clean amorphous InGaZnO4 surface, reaction SiCl4 → SiCl3* + Cl* (dissociative adsorption), 1.16 nm² cell | rev-vdW-DF2//r2SCAN+rVV10 (remark: not checked against measurements; one patch of a glass that a learned potential made) | reactant Ead (negative for exothermic adsorption) -1.05 eV | energy of reaction from isolated reactants to product -2.51 eV | reaction energy from separated reactants to product at the most stable site found -2.67 eV
(101) face of α-cristobalite (SiO2) bearing 4.9 single silanols (≡Si–OH) per square nanometre, reaction O-Si(SiCl3)Cl2* + glycol → O-Si(SiCl3)Cl(OCH2CH2OH)* + HCl (co-reactant's ligand exchange; following O-H* + Si2Cl6 → O-Si(SiCl3)Cl2* + HCl; the grafted Si is bonded to one O of the surface; SiCl3 = trichlorosilyl), 1.63 nm² cell | RPBE//r2SCAN+rVV10 (remark: not checked against measurements) | reactant Ead (negative for exothermic adsorption) -0.08 eV | ΔE from infinitely separated reactants to infinitely separated products 0.02 eV | E(separated products) − E(separated reactants) at the best site found -0.18 eV | energy of reaction with all products still adsorbed, relative to the isolated reactants -0.15 eV | desorption energy of the gaseous byproduct 0.17 eV
MgF2(110), ligand transfer F* + Ga(CH3)3 → CH3* + GaF(CH3)2, which hands CH3 to a top Mg atom (originally bonded to 5 F), 1.58 nm² cell | ωB97M-V//r2SCAN+rVV10 (remark: not checked against measurements) | binding energy of the reactant on the surface before reaction (negative if bound) -0.99 eV
Cl-covered Ge(001)-2×1, reaction H(g) + Cl* → HCl(g) (abstraction by a radical) at a surface Sn atom next to Ge, 2.56 nm² cell | rev-vdW-DF2//r2SCAN+rVV10 (remark: not checked against measurements) | pre-reaction adsorption energy, negative when bound -0.07 eV | reaction energy after desorption of the gaseous product, relative to the separated reactants -1.35 eV | E(adsorbed products) − E(separated reactants), before desorption -1.65 eV | desorption energy E_des (gaseous product) 0.29 eV
wurtzite-phase ZnO(0001) ALD starting surface with 5.6 bridging hydroxyls (OH) per nm², reaction O-InEt2* + H2O → O-InEt(OH)* + C2H6 (co-reactant's ligand exchange; following O-H* + InEt3 → O-InEt2* + C2H6; the grafted In is bonded to one O and one OH of the surface), 1.08 nm² cell | r2SCAN+rVV10 (remark: not checked against measurements; the polar slab has an unscreened field) | pre-reaction adsorption energy, negative when bound -1.43 eV | reaction energy after desorption of the gaseous product, relative to the separated reactants -1.02 eV | energy of the separated products relative to the separated reactants, at the best site found -1.13 eV | E(adsorbed products) − E(separated reactants), before desorption -1.41 eV | desorption energy E_des (gaseous product) 0.39 eV
clean Ge(001)-2×1, reaction GeH3SiH3(g) → GeH3* + SiH3* (dissociative adsorption; the two halves go to facing atoms of two dimer rows) at whichever two nearby dimer atoms give the lowest path (bare Ge and bare Ge), 2.56 nm² cell | RPBE//r2SCAN+rVV10 (remark: not checked against measurements) | pre-reaction adsorption energy, negative when bound 0.20 eV | energy of the product relative to the separated reactants -0.61 eV | reaction energy ΔE, separated reactants → product, at the most favorable site found -1.04 eV
hydroxylated Al2O3(0001) of the α phase, with 15.3 bridging OH groups per nm², reaction O-Ta(NtBu)(NEt2)2* + H2O → O-Ta(NtBu)(NEt2)(OH)* + HNEt2 (co-reactant's ligand exchange; following O-H* + Ta(NtBu)(NEt2)3 → O-Ta(NtBu)(NEt2)2* + HNEt2; the grafted Ta is bonded to one O and two OH of the surface), 1.37 nm² cell | r2SCAN+rVV10 (remark: not checked against measurements; includes a rearrangement of the surface) | reactant Ead (negative for exothermic adsorption) -0.79 eV
Si(100)-2×1 slab with the dangling bond of every dimer atom saturated by one H, reaction Si-H* + BCl3 → Si-Cl* + BHCl2 (ligand's swap with surface hydrogen), 1.18 nm² cell | r2SCAN+rVV10 (remark: not checked against measurements) | reactant Ead (negative for exothermic adsorption) -0.27 eV | ΔE from infinitely separated reactants to infinitely separated products -0.22 eV | energy of reaction with all products still adsorbed, relative to the isolated reactants -0.31 eV | desorption energy of the gaseous byproduct 0.10 eV
ZnF2(110), ligand transfer F* + Si(CH3)3(NMe2) → NMe2* + SiF(CH3)3, which hands NMe2 to a top Zn atom (originally bonded to 5 F), 1.65 nm² cell | r2SCAN+rVV10 (remark: not checked against measurements) | binding energy of the reactant on the surface before reaction (negative if bound) -1.70 eV | ΔEr from isolated reactants to desorbed products 0.05 eV | energy of the adsorbed products relative to the separated reactants, before desorption -0.56 eV | desorption energy of the product molecule 0.60 eV | overall reaction energy for the lowest-energy surface structure found, separated reactants to separated products -0.15 eV
fluorinated β-Ga2O3(010) with 11.6 F/nm², ligand transfer F* + CH3OH → OCH3* + HF, which hands OCH3 to a top Ga atom (originally bonded to 3 F and 2 O), 1.37 nm² cell | r2SCAN+rVV10 (remark: not checked against measurements; the surface is metastable, as it has a lower form) | binding energy of the reactant on the surface before reaction (negative if bound) -1.84 eV | ΔEr from isolated reactants to desorbed products -0.18 eV | energy of the adsorbed products relative to the separated reactants, before desorption -1.46 eV | desorption energy of the product molecule 1.28 eV
hydroxylated anatase TiO2(001) surface with a terminal OH density of 4.7 nm⁻², reaction OH* + H2O2 → OOH* + H2O (surface group's replacement), 1.28 nm² cell | r2SCAN+rVV10 (remark: not checked against measurements) | pre-reaction adsorption energy, negative when bound -0.89 eV | reaction energy after desorption of the gaseous product, relative to the separated reactants -0.06 eV | energy of the separated products relative to the separated reactants, at the best site found -0.35 eV | E(adsorbed products) − E(separated reactants), before desorption -0.77 eV | desorption energy E_des (gaseous product) 0.71 eV
clean GaP(001)-2×4 with mixed dimers, reaction Sb(CH3)3(g) → Sb(CH3)2* + CH3* (dissociative adsorption; Sb(CH3)2 goes to the P atom and CH3 to the Ga atom) at the two atoms of one dimer (bare Ga and bare P), 2.36 nm² cell | RPBE//r2SCAN+rVV10 (remark: not checked against measurements) | reactant Ead (negative for exothermic adsorption) -0.39 eV | energy of reaction from isolated reactants to product -0.31 eV